{"formula": "freestanding (001)-oriented HfO2 thin film 6 cation layers thick, cut from the ferroelectric orthorhombic Pca2_1 phase", "case": "polar axis along c, 1×2 supercell (52 Å²) with 2 OH⁻ adsorbed on the positive surface and 2 H⁺ on the negative surface, 2 Nd substituting for Hf and 1 oxygen vacancy, dopants in the outermost cation layer of the negative polar surface", "xc": "r2SCAN+rVV10", "remark": "this method missed its lab check; the doped film is only metastable with the dopants in the middle", "segregation energy from the film's middle (negative if favorable) [eV per Nd]": -0.713}